First-principles data

r2SCAN meta-GGA run on LaRhGe (space group I41md), (110) surface, 6.1 Å film finished: mean nearest-neighbour (NN) spacing = 2.524 Å, z_max − z_min of the slab's atomic positions = 3.477 Å, shortest interatomic distance = 2.434 Å
r2SCAN meta-GGA run on Mo2W4Ta3 (0001) (space group P-3m1, #164), 16.5-Å-thick slab finished: mean nearest-neighbour (NN) spacing = 2.679 Å, z_max − z_min of the slab's atomic positions = 15.29 Å, shortest interatomic distance = 2.578 Å
r2SCAN meta-GGA run on VTiZr2C4 (11-20) (space group R3m, #160), 4.7-Å-thick slab finished: mean nearest-neighbour (NN) spacing = 2.109 Å, z_max − z_min of the slab's atomic positions = 3.250 Å, shortest interatomic distance = 1.947 Å
HSE06 hybrid DFT run on BaCu2Se2 (space group P-3m1), (11-20) surface, 10.4 Å film finished: mean nearest-neighbour (NN) spacing = 2.587 Å, z_max − z_min of the slab's atomic positions = 8.798 Å, shortest interatomic distance = 2.376 Å
r2SCAN meta-GGA run on Pt2Nb (110) (space group Immm, #71), 9.1-Å-thick slab finished: mean nearest-neighbour (NN) spacing = 2.674 Å, z_max − z_min of the slab's atomic positions = 7.003 Å, shortest interatomic distance = 2.659 Å
r2SCAN meta-GGA run on Al3IrNb2 (10-10) (space group P6_3/mmc, #194), 4.5-Å-thick slab finished: mean nearest-neighbour (NN) spacing = 2.519 Å, z_max − z_min of the slab's atomic positions = 2.997 Å, shortest interatomic distance = 2.496 Å
r2SCAN meta-GGA run on Pt2CoW (100) (space group I4/mmm, #139), 5.7-Å-thick slab finished: mean nearest-neighbour (NN) spacing = 2.654 Å, z_max − z_min of the slab's atomic positions = 3.826 Å, shortest interatomic distance = 2.639 Å
r2SCAN meta-GGA run on TiNiSi-type AlPdY (001), 3.8-Å-thick slab finished: mean nearest-neighbour (NN) spacing = 2.556 Å, z_max − z_min of the slab's atomic positions = 2.708 Å, shortest interatomic distance = 2.521 Å
r2SCAN meta-GGA run on PtNi4CuAl4 (space group Amm2), (010) surface, 5.7 Å film finished: mean nearest-neighbour (NN) spacing = 2.476 Å, z_max − z_min of the slab's atomic positions = 4.111 Å, shortest interatomic distance = 2.407 Å
r2SCAN meta-GGA run on TaZrSi (001) (space group I4/mmm, #139), 21.9-Å-thick slab finished: mean nearest-neighbour (NN) spacing = 2.745 Å, z_max − z_min of the slab's atomic positions = 19.54 Å, shortest interatomic distance = 2.718 Å
r2SCAN meta-GGA run on PdLa2As (001) (space group Cmcm, #63), 4.4-Å-thick slab finished: mean nearest-neighbour (NN) spacing = 2.836 Å, z_max − z_min of the slab's atomic positions = 2.334 Å, shortest interatomic distance = 2.793 Å
r2SCAN+D3(BJ) run on HfSeTe (space group P2_1/m, #11), two-dimensional (2D) nanosheet, thickness 1 layer finished: mean nearest-neighbour (NN) spacing = 2.731 Å, geometric thickness (center to center of the outermost atoms) = 3.575 Å, unit-cell edge length a = 3.876 Å, lattice parameter b = 6.685 Å
HSE06 hybrid DFT run on CuYSe2 (11-20) (space group P3m1, #156), 8.1-Å-thick slab finished: mean nearest-neighbour (NN) spacing = 2.492 Å, z_max − z_min of the slab's atomic positions = 6.628 Å, shortest interatomic distance = 2.375 Å
r2SCAN meta-GGA run on Cu3Ag (001) (space group P4/nmm, #129), 13.7-Å-thick slab finished: mean nearest-neighbour (NN) spacing = 2.534 Å, z_max − z_min of the slab's atomic positions = 11.39 Å, shortest interatomic distance = 2.476 Å
HSE06 hybrid DFT run on BaPtTeO6 (space group P312), (11-20) surface, 10.5 Å film finished: mean nearest-neighbour (NN) spacing = 1.984 Å, z_max − z_min of the slab's atomic positions = 9.887 Å, shortest interatomic distance = 1.794 Å
DFT (PBEsol) run on Zn3Ni2Pd2 (100) (space group R-3m, #166), 10.0-Å-thick slab finished: mean nearest-neighbour (NN) spacing = 2.458 Å, z_max − z_min of the slab's atomic positions = 9.296 Å, shortest interatomic distance = 2.399 Å
r2SCAN meta-GGA run on CoPSe (100) (space group P2_1/c, #14), 5.5-Å-thick slab finished: mean nearest-neighbour (NN) spacing = 2.219 Å, z_max − z_min of the slab's atomic positions = 3.797 Å, shortest interatomic distance = 2.165 Å
r2SCAN meta-GGA run on ZrLi2F6 (11-20) (space group P-31m, #162), 10.0-Å-thick slab finished: mean nearest-neighbour (NN) spacing = 1.934 Å, z_max − z_min of the slab's atomic positions = 8.742 Å, shortest interatomic distance = 1.859 Å
DFT (PBEsol) run on Al4Cr3 (100) (space group I4/mmm, #139), 7.5-Å-thick slab (remark: doubtful) finished: mean nearest-neighbour (NN) spacing = 2.516 Å, z_max − z_min of the slab's atomic positions = 6.169 Å, shortest interatomic distance = 2.335 Å
DFT (PBEsol) run on Sc3Ru2NiSn3, (10-10) film, about 13 Å thick (on the ordered crystal's own axes), with Hf for the outermost Sc finished: mean nearest-neighbour (NN) spacing = 2.657 Å, geometric thickness (center to center of the outermost atoms) = 11.03 Å, substituent–host nearest-neighbor distance in the film = 2.566 Å
r2SCAN meta-GGA run on NiRhP (10-10) (space group P-62m, #189), 5.1-Å-thick slab finished: mean nearest-neighbour (NN) spacing = 2.255 Å, z_max − z_min of the slab's atomic positions = 3.666 Å, shortest interatomic distance = 2.220 Å
r2SCAN meta-GGA run on BaMgAgGe2 (space group I-4m2), (100) surface, 6.8 Å film finished: mean nearest-neighbour (NN) spacing = 2.755 Å, z_max − z_min of the slab's atomic positions = 4.856 Å, shortest interatomic distance = 2.449 Å
r2SCAN meta-GGA run on PtHfGe (10-10) (space group P-62m, #189), 11.6-Å-thick slab finished: mean nearest-neighbour (NN) spacing = 2.611 Å, z_max − z_min of the slab's atomic positions = 10.16 Å, shortest interatomic distance = 2.496 Å
r2SCAN meta-GGA run on Hf3Sc2N4 (10-11) (space group P-3m1, #164), 5.4-Å-thick slab finished: mean nearest-neighbour (NN) spacing = 2.097 Å, z_max − z_min of the slab's atomic positions = 4.466 Å, shortest interatomic distance = 2.003 Å